First-principles data

Within r2SCAN, the (101) surface of RhPdP (Pnma) (ending in Pd over P) is found to have an E_surf of 1.49 J m-2.

The (010) surface of MnIr6Al5 (Cmmm) (ending in Ir2Al2 over MnIr2Al) was studied in r2SCAN, where its E_surf equals 2.28 J m-2.

Within r2SCAN, a monoclinic Mg₂Si₂As₃P(100) slab (C2) (terminated by half a plane of As over MgSi) is found to have an E_surf of 1.01 J m-2.

Within r2SCAN+U, a triclinic Y₂Co(SO₄)₂(TeO₃)₂(001) slab (P1̄) (terminated by Y over O) is found to have an E_surf of 0.81 J m-2.

a monoclinic Ca₂Ir₂InSn₃(010) slab (Cm) (terminated by Ca₂Ir₂InSn₃ over Ca₂Ir₂InSn₃) was studied in r2SCAN, where its E_surf equals 1.17 J m-2.

Within r2SCAN, an orthorhombic DyRu₂SiC(112) slab (Cmcm) (terminated by Ru over Si) is found to have an E_surf of 1.80 J m-2.

a monoclinic BiCuMgS₃(001) slab (P2₁/m) (terminated by S over S and Mg) was studied in r2SCAN, where its E_surf equals 0.34 J m-2.

Within r2SCAN, a triclinic RbC₂N₇O₆(001) slab (P1̄) (terminated by O over N) is found to have an E_surf of 0.05 J m-2.

a cubic Laves phase LaPt₂(111) slab (terminated by half a plane of Pt over La) was studied in r2SCAN, where its E_surf equals 1.40 J m-2.

Within r2SCAN, an orthorhombic copper zinc germanium sulfide(010) slab (terminated by Cu₂S₂ over ZnGeS₂) is found to have an E_surf of 0.28 J m-2.

Within r2SCAN+U, the (10-12) surface of BaSrMn2O6 (P63/mmc) (ending in half a plane of O over Mn) is found to have an E_surf of 1.27 J m-2.

a monoclinic Sr₃Ga₃Al(201̄) slab (C2/m) (terminated by Sr over Sr and SrGa) was studied in r2SCAN, where its E_surf equals 0.46 J m-2.

a double perovskite Sr₂ZnMoO₆(101) slab (I4/m) (terminated by half a plane of Zn over O) was studied in r2SCAN, where its E_surf equals 1.03 J m-2.

Within r2SCAN+U, the (001) surface of Ca2MnAl2Si3O12(OH) (P21/m) (ending in half a plane of Al over CaO) is found to have an E_surf of 1.14 J m-2.

The (001) surface of SrGeS3 (C2/m) (ending in SrS3 over 2 Ge) was studied in r2SCAN+rVV10, where its E_surf equals 0.38 J m-2.

Within r2SCAN, a tetragonal Ti₂CrPt(100) slab (P4/mmm) (terminated by half a plane of Ti over CrPt) is found to have an E_surf of 2.22 J m-2.

a monoclinic C₁₂H₈MnN₄S₂(110) slab (C2/c) (terminated by 2 H (out of C₃H₂NS) over 2 C, C₂H₂, CNS, H, H, CH, C₃NS (out of C₃H₂NS) and C) was studied in r2SCAN+rVV10, where its E_surf equals 0.16 J m-2.

Within r2SCAN, an orthorhombic BaCaV₂O₇(001) slab (Pnma) (terminated by O over O and O) is found to have an E_surf of 0.40 J m-2.

The (100) surface of Ba(OH)I (Pnma) (ending in I over O) was studied in r2SCAN+rVV10, where its E_surf equals 0.48 J m-2.

Within r2SCAN, a monoclinic Ag₃F₈(101̄) slab (P2₁/c) (terminated by half a plane of Ag over AgF₃) is found to have an E_surf of 0.32 J m-2.

Within r2SCAN, an orthorhombic Cu₂Se₃(100) slab (Fdd2) (terminated by Cu over Se) is found to have an E_surf of 0.36 J m-2.

a tetragonal CoPt₂(103) slab (I4/mmm) (terminated by CoPt₂ over CoPt₂) was studied in r2SCAN, where its E_surf equals 1.81 J m-2.

Within r2SCAN, the (100) surface of MnNb2Se4 (C2/m) (ending in half a plane of Mn over Se) is found to have an E_surf of 0.57 J m-2.

an orthorhombic Tm₃Ir(001) slab (Pnma) (terminated by Ir over Tm) was studied in r2SCAN, where its E_surf equals 1.43 J m-2.

Within r2SCAN, the (001) surface of V2CuAl (P21/m) (ending in CuAl over 2 V) is found to have an E_surf of 1.45 J m-2.

an orthorhombic CdBeS₂(010) slab (Pmc2₁) (terminated by S over Be) was studied in r2SCAN, where its E_surf equals 0.50 J m-2.

Within r2SCAN+U, the (110) surface of Ni(BF4)F (C2/c) (ending in F over B, F and F) is found to have an E_surf of 0.29 J m-2.

Within r2SCAN, a cubic BaPt₄Ge₁₂(100) slab (Im3̄) (terminated by half a plane of Pt over 4 Ge) is found to have an E_surf of 0.93 J m-2.

The (0001) surface of Dy2AuAl6Si4 (R-3m) (ending in Al over Si) was studied in r2SCAN, where its E_surf equals 0.96 J m-2.

Within r2SCAN, a luzonite-type InGa₃P₄(100) slab (P4̄3m) (terminated by half a plane of Ga over 2 P) is found to have an E_surf of 1.09 J m-2.

The (112) surface of Tb3Pd7P4 (C2/m) (ending in PdP over P) was studied in r2SCAN, where its E_surf equals 1.19 J m-2.

Within r2SCAN, an orthorhombic BaZn₂O₃(011) slab (Immm) (terminated by half a plane of Ba over O) is found to have an E_surf of 0.81 J m-2.